DFT results

1. a-In–Ga–Zn–O with cation ratio In:Ga:Zn = 1:3:2, Zn atom (bonded to 4 O; 2.67 Å from the defect) at interstitial H (charge +1; as a hydroxyl; nearest metals Zn at 2.4 Å, In at 2.4 Å, Zn at 2.5 Å, Zn at 2.7 Å and Zn at 2.7 Å): HSE06 on r2SCAN geometries (remark: such values missed their lab check; a learned potential made the glass) nuclear quadrupole coupling constant C_Q of ⁶⁷Zn -21.3 MHz